With PBE+D3(BJ), we obtain for a neutral Bi-site vacancy (site 3 of 3) in Bi3SbTe6 (P1, No. 1) (30 atoms per supercell) (remark: doubtful) a calculated largest energy gap near the Fermi level of 0.224 eV.

With PBE+D3, we obtain for Pb substituting for In (site 2 of 6) in In6Te3Se2S (P3m1) (1 in 24) (remark: doubtful: the moment doesn't fit the electron count, so bands are partly filled on this k-mesh) a total magnetic moment per cell of 0.556 Bohr magnetons and a largest atomic spin magnetic moment of 0.112 Bohr magnetons.